r²SCAN gives an In atom (bonded to 5 O; 2.72 Å from the defect) at interstitial H (charge +1; as a hydroxyl; nearest metals In at 2.6 Å, In at 2.6 Å, In at 2.7 Å, Ga at 2.8 Å and Ga at 2.9 Å) in amorphous InGaZnO_x (In/Ga/Zn molar ratio 3/1/2) (remark: such values missed their lab check, which had only other elements; a learned potential made the glass) a ¹¹⁵In nuclear quadrupole coupling constant (C_Q) of 215 MHz and an asymmetry ηQ of the quadrupole coupling tensor of 0.64.
HSE06 on r²SCAN geometries predicts that interstitial Al in amorphous Si2N2O (charge 0, mean over cells) (remark: not checked against measurements; a learned potential made the glass; a saddle is unconfirmed; a lower path may be missing; charge or spin leaves the guest in some cells; the guest binds to a flaw of the glass in some cells) has a barrier to diffuse 10 Å from its lowest-energy site of 4.43 eV.